Simulation summary

[LDA on rescaled PBEsol geometries] NiSi2, open step along [11-2] on the (111) surface, fluorite structure, unreconstructed, terrace ending in a whole Si-Ni-Si layer, one layer high, from the vicinal (597) surface with terraces 13.3 Å wide, third lowest-energy edge termination in PBEsol at midway chemical potentials, whose least coordinated atom is Ni with 4 neighbours, with 1 fewer Si atom per period than the crystal and its terraces would have (remark: rough, as it depends on the slab's thickness; such dipoles came out smaller than the few measured ones): step-induced dipole moment μ per edge repeat (μ > 0 lowers the work function) = -0.101 D
[DFT (PBEsol)] Pt [Fm-3m], step along [010] on the (100) surface, unreconstructed, one layer high, from the vicinal (401) surface with terraces 7.8 Å wide (remark: such dipoles came out smaller than the few measured ones): step-induced dipole moment μ per edge repeat (μ > 0 lowers the work function) = 0.193 D
[LDA on rescaled PBEsol geometries] Co [P63/mmc], step along [1-210] (that of faces tilted towards (10-10)) on the (10-11) surface, unreconstructed, terrace ending in a close pair of planes, one layer high, from the vicinal (30-32) surface with terraces 12.5 Å wide, lowest-energy edge termination in PBEsol, whose least coordinated atom is Co with 8 neighbours (remark: such dipoles came out smaller than the few measured ones): step-induced dipole moment μ per edge repeat (μ > 0 lowers the work function) = 0.040 D